{"compound": "KMo3O6(PO4)2", "space_group": "P21/m", "method": "DFT-HSE06", "calculated least direct gap [eV]": 2.48}
{"compound": "La2Y2CSb2", "space_group": "I4/mmm", "method": "r2SCAN+rVV10", "calculated band gap with spin-orbit coupling [eV]": 0.00}
{"compound": "SrTl2Te2", "space_group": "R-3m", "method": "r2SCAN+rVV10", "hole mass (in the ab plane) [m_e]": 0.29, "hole mass (along c) [m_e]": 0.44}
{"compound": "Zn3IrNi2Zr3", "space_group": "P-62m", "method": "DFT-r2SCAN", "field gradient Vzz (Zr) [×10²¹ V/m²]": 2.21, "field gradient's asymmetry (Zr)": 0.49, "quadrupole coupling size (Zr) [MHz]": 9.41, "highest NQR line (Zr) [MHz]": 2.71, "field gradient Vzz (Ni) [×10²¹ V/m²]": 6.73, "field gradient's asymmetry (Ni)": 0.00}
{"compound": "Co2PdPt2", "space_group": "C2/m", "method": "DFT-r2SCAN", "formation energy [eV per atom]": -0.07}
{"compound": "GdMgCu", "space_group": "P-62m", "method": "DFT-r2SCAN", "states at the Fermi level [per eV per atom]": 0.75}
{"compound": "C12H20CoN10O6", "space_group": "P-1", "method": "DFT-HSE06", "calculated band gap [eV]": 3.83}
{"compound": "Zr5P2Se4", "space_group": "R-3m", "method": "DFT-HSE06", "calculated band gap [eV]": 0.00}
{"compound": "PmH2Br", "space_group": "P-3m1", "method": "r2SCAN+rVV10 shifted to the HSE06 gap", "refractive index at 589 nm (across c)": 2.50, "refractive index at 589 nm (along c)": 2.23}
{"compound": "RhCoLa2Ge4", "space_group": "Amm2", "method": "DFT-r2SCAN", "log moment slope with log volume": 7.09, "hydrostatic bulk modulus [GPa]": 95.3}
{"compound": "PuTh3N6", "space_group": "P-1", "method": "r2SCAN shifted to the HSE06 gap", "calculated onset above band gap [eV]": 0.04, "onset of direct absorption at 10 per μm [eV]": 2.64, "direct absorption at 589 nm [per μm]": 2.3, "efficiency of an ideal solar cell 0.5 μm thick by direct absorption [%]": 20.9}
{"compound": "Pd9In2Bi", "space_group": "P4/mmm", "method": "DFT-r2SCAN", "reflectance (450 nm) [%]": 63, "reflectance (550 nm) [%]": 65, "reflectance (633 nm) [%]": 66, "reflectance (650 nm) [%]": 66}
{"compound": "IrTe5", "space_group": "C2/m", "method": "r2SCAN+rVV10", "mean Bader basin volume (Ir) [Å³]": 20.7, "mean Bader basin volume (Te) [Å³]": 29.7}
{"compound": "AuIrTi6", "space_group": "Pm-3", "method": "DFT-r2SCAN", "electrons per atom (filled shells, Ti 3d)": 3.0, "band centre from the Fermi level (filled shells, Ti 3d) [eV]": -1.38, "electrons per atom (filled shells, Ir 5d)": 7.9, "band centre from the Fermi level (filled shells, Ir 5d) [eV]": -3.16, "electrons per atom (filled shells, Au 5d)": 9.4, "band centre from the Fermi level (filled shells, Au 5d) [eV]": -5.71}
{"compound": "Pd3CaSb2", "space_group": "C2/m", "method": "DFT-r2SCAN", "electrons per atom (filled shells, Pd 4d)": 9.4, "band centre from the Fermi level (filled shells, Pd 4d) [eV]": -3.13, "electrons per atom (filled shells, Sb 5s)": 1.6, "band centre from the Fermi level (filled shells, Sb 5s) [eV]": -9.91, "electrons per atom (filled shells, Sb 5p)": 3.6, "band centre from the Fermi level (filled shells, Sb 5p) [eV]": -3.62}
{"compound": "Ga3PtSc4", "space_group": "P4/mmm", "method": "DFT-r2SCAN", "mean Bader basin volume (Sc) [Å³]": 11.6, "mean Bader basin volume (Pt) [Å³]": 26.8, "mean Bader basin volume (Ga) [Å³]": 24.7}
{"compound": "Mg4Pd2Zn", "space_group": "P4/mmm", "method": "DFT-r2SCAN", "electrons per atom (filled shells, Pd 4d)": 9.7, "band centre from the Fermi level (filled shells, Pd 4d) [eV]": -3.26, "electrons per atom (filled shells, Zn 3d)": 10, "band centre from the Fermi level (filled shells, Zn 3d) [eV]": -7.68}
{"compound": "NiCr3P6O24", "space_group": "P1", "method": "r2SCAN+U", "plasma frequency [eV]": 0.37, "rms Fermi velocity [×10⁵ m/s]": 0.67, "resistivity times mean free path [×10⁻¹⁶ Ω m²]": 263, "lowest plasma frequency [eV]": 0.32, "highest plasma frequency [eV]": 0.44, "resistivity times mean free path along best axis [×10⁻¹⁶ Ω m²]": 204}
{"compound": "C8H12N2O2", "space_group": "P2_1/c", "method": "r2SCAN+rVV10", "electron effective mass [electron masses]": 26.00}
{"compound": "In5Pd2Sr", "space_group": "Immm", "method": "DFT-r2SCAN", "volume [Å³ per atom]": 23.6}
{"compound": "Mg2MnHfO6", "space_group": "R3", "method": "r2SCAN+U", "bulk over shear modulus": 1.75, "longitudinal sound speed [km/s]": 7.49, "transverse sound speed [km/s]": 4.27, "mean sound speed [km/s]": 4.75, "Debye temperature [K]": 647, "minimum lattice thermal conductivity [W/(m K)]": 1.9}
{"compound": "Pu2CeCa3N6", "space_group": "C2/m", "method": "DFT-r2SCAN", "volume [Å³ per atom]": 15.3}
{"compound": "CaLa2Te3", "space_group": "P-3m1", "method": "r2SCAN+rVV10", "plasma frequency [eV]": 2.95, "rms Fermi velocity [×10⁵ m/s]": 4.84, "resistivity times mean free path [×10⁻¹⁶ Ω m²]": 29.3, "lowest plasma frequency [eV]": 1.49, "highest plasma frequency [eV]": 3.45, "resistivity times mean free path along best axis [×10⁻¹⁶ Ω m²]": 21.8}
{"compound": "In4Ni2YCa", "space_group": "Amm2", "method": "DFT-r2SCAN", "electrons per atom (filled shells, In 5p)": 2.4, "band centre from the Fermi level (filled shells, In 5p) [eV]": -2.77}